At the SevenNet-0 (machine-learned potential) level, MgZn4O5 (I-4m2) shows a B0 of 126 GPa.

At the DFT (PBEsol) level, a 2D sheet of CdO4Sn3 (remark: doubtful) shows a VBM depth below vacuum of 5.2 eV.

According to DFT (PBEsol), cubic sodium tungsten bronze Na3O12W4 (Im-3m) has a calculated Eg of 0.0 eV.

At the AM05 level, a 2D sheet of AsScSe2Te (remark: doubtful) shows an electron affinity χ of 4.3 eV.